Computed values

ordered Sn0.5Si0.5C (#187)
functional: r2SCAN+rVV10
m_e*: 0.34 m0

Ba2PbSnO6 (P4/mmm), +1% biaxial strain in the (001) plane, other dimensions held
functional: DFT-LDA
remark: doubtful
electronic density of states near the Fermi level (within about 0.2 eV): 0.091 states/eV per atom

Zn4GeSiO8 (#82), +1.5% uniaxial strain parallel to [001]
functional: GGA-PBEsol
m_e*: 0.29 m0

Zr3Se2Te4 (P3m1)
functional: GGA-PBE
electronic density of states near the Fermi level (within about 0.2 eV): 0.287 states/eV per atom

TiMoGe2Si2 (#5), under biaxial strain of +2.4% in the (100) plane
functional: PET-OMat-S (machine-learned potential)
total energy per atom referenced to zero strain: 16.95 meV atom⁻¹
mean in-plane stress (negative in compression): 7.385 GPa

BaAl2SnO6 (#155)
functional: GGA-PBE
crystal density: 5.870 g/cm^3
mean nearest-neighbour distance: 2.012 Å
lattice parameter along the a axis: 5.410 Å
unit cell dimension c: 13.60 Å
mean distance d_avg of the 3 nearest atoms from the Sn site: 2.063 Å

Pb2Ge2Se2TeS (Pm), on the lattice of Sn2Ge2Se2TeS
functional: optB88-vdW
calculated direct band gap: 0.636 eV

SnSi4C (#8), under biaxial strain of -1.5% in the (010) plane
functional: GGA-PBE
remark: doubtful
electronic density of states near the Fermi level (within about 0.4 eV): 0.109 states/eV per atom